{"compound": "CF-type CaAl2O4 (101) surface", "method": "r2SCAN", "surface energy [J/m2]": 1.71}
{"compound": "AgCuInGaTe4", "space_group": "#82", "system": "temperature: 300, mass of: Ag, mass: 63.5", "method": "Boltzmann equation in r2SCAN, with Ag's mass set to 63.5", "mean lattice thermal conductivity at 300 K by the Boltzmann equation in r2SCAN, with one element's mass changed [W/(m K)]": 4.62, "lattice thermal conductivity in its best direction at 300 K by the Boltzmann equation in r2SCAN, with one element's mass changed [W/(m K)]": 4.72, "lattice thermal conductivity in its worst direction at 300 K by the Boltzmann equation in r2SCAN, with one element's mass changed [W/(m K)]": 4.43, "ratio of the best direction's lattice thermal conductivity to the worst's at 300 K by the Boltzmann equation in r2SCAN, with one element's mass changed": 1.06, "mean lattice thermal conductivity with one isotope of each element at 300 K by the Boltzmann equation in r2SCAN, with one element's mass changed [W/(m K)]": 4.66, "mean width of the phonons, as a share of their frequency, at 300 K by the Boltzmann equation in r2SCAN, with one element's mass changed [%]": 1.80}
{"compound": "Ca3Mo2O7", "space_group": "Cmc21", "system": "(100) surface", "method": "r2SCAN", "surface energy [J/m2]": 0.90}
{"compound": "CdSb2O6", "space_group": "#162", "method": "HSE06, of the electrons alone, at long wavelengths", "birefringence": 0.148, "refractive index": 1.897}
{"compound": "BiAlTeO6", "space_group": "P-31c", "method": "a fit to the RPA's screening (on r2SCAN's bands)", "inverse range of the screening [Å⁻¹]": 1.37}
{"compound": "olivine-type Mg2SiS4", "method": "r2SCAN", "bulk modulus [GPa]": 60}
{"compound": "LiNi2O4", "space_group": "Imma", "method": "Boltzmann equation in r2SCAN+U", "share of the lattice thermal conductivity that is tunnelling between modes at 300 K by the Boltzmann equation in r2SCAN+U [%]": 1.40, "mean width of the phonons, as a share of their frequency, in r2SCAN+U at 300 K [%]": 0.7}
{"compound": "Y2AuSn", "space_group": "#38", "method": "Eliashberg theory (on r2SCAN's linear response, with PBEsol's spin-orbit correction)", "Sommerfeld coefficient γ in r2SCAN, with any correction for spin-orbit coupling [mJ/(mol K²)]": 4.17, "superconducting temperature by anisotropic Eliashberg theory in r2SCAN, with any correction for spin-orbit coupling [K]": 0.0, "electron-phonon coupling λ": 0.24, "superconducting temperature by isotropic Eliashberg theory [K]": 0.0, "product of λ and the phonons' mean square energy in r2SCAN, with any correction for spin-orbit coupling [meV²]": 37, "logarithmic mean energy of the phonons that couple in r2SCAN, with any correction for spin-orbit coupling [meV]": 10.2}